Calculations on the Sb$_\text{Bi}$ defect in BiSb$_{7}$Te$_{12}$ [C2/m] (under the most favorable growth conditions for the defect) with r²SCAN+rVV10 with HSE06 band edges (remark: Its formation energy is below zero at every Fermi level, so either the crystal takes up this defect in bulk, or a competing phase that would limit it isn't listed) yield a formation energy with Fermi level at valence band top (charge 0) of -0.13 eV.

With r²SCAN+rVV10 with HSE06 band edges, we obtain for Se on S's site in Bi2AsS2 [C2/m] (site 4i at 0.47 0 0.76, in the growth that favours it most) a formation energy with Fermi level at valence band top (charge 0) of 0.03 eV.

Calculations on the V$_\text{Cd}$ defect in BeCdSi$_{2}$P$_{4}$ [I$\bar{4}$] (under the most favorable growth conditions for the defect) with r²SCAN with HSE06 band edges yield a formation energy with Fermi level at valence band top (charge -1) of 3.06 eV and a formation energy with Fermi level at valence band top (charge -2) of 3.98 eV.

With r²SCAN with HSE06 band edges, we obtain for the Cl$_\text{O}$ defect in 3R-YCuO$_{2}$ (under the most favorable growth conditions for the defect) (remark: further charges may be stable) a formation energy with Fermi level at valence band top (charge +1) of 0.46 eV, a formation energy with Fermi level at valence band top (charge 0) of 3.13 eV and a formation energy with Fermi level at valence band top (charge -1) of 5.96 eV.